Simulation summary

In the lab, unstrained SiSe2 (phase not stated) shows a band gap of 2.4 eV. At the DFT (PBEsol) level, SiSe2 (P21/c) (on the lattice of SiS2) shows a calculated energy band gap of 1.36 eV.
According to vdW-DF3-opt1, rhombohedral ordered Hg<sub>0.4</sub>Mg<sub>0.6</sub>Te (R3m, #160) (remark: doubtful: it includes the strain energy of another functional's geometry) has a heat of formation of -0.55 eV/atom.
At the DFT (LDA) level, tetragonal Fe<sub>2</sub>PtMnNi<sub>4</sub> (P4/mmm, #123) shows a bulk modulus K of 211 GPa.
At the BLYP level, tetragonal TiFeGa (I4mm, #107) shows a V/N of 14.5 A^3/atom.